First-principles data

Formula, System, Functional, Result
"BiPh3 adsorbed on hydroxylated α-Al2O3(0001), with 15.3 bridging OH per nm²", "coverage 0.73 per nm², intact", r²SCAN+rVV10, shortest non-bonded adsorbate H to surface O distance 2.20 angstrom
"ZrCp(NMe2)3 adsorbed on bare α-quartz SiO2(0001), closed by siloxane bridges", 0.70 intact molecules per nm², r²SCAN+rVV10, shortest non-bonded adsorbate H to surface O distance 2.45 angstrom; largest change in zirconium-carbon bond length on adsorption -0.039 angstrom; largest change in zirconium-nitrogen bond length on adsorption 0.026 angstrom